Compound & Method & ΔV/V relative to rev-vdW-DF2, relaxed cells [%] \\
\hline
hexagonal TaSi₂ & RPBE & 1.8 \\